KO8V3 (P21/m) was studied in PBE+U, where its atomic volume equals 14.9 A^3/atom.
Within rev-vdW-DF2, CSi2Te8Zr (P3m1) is found to have a formation energy from the elements of 0.69 eV atom⁻¹.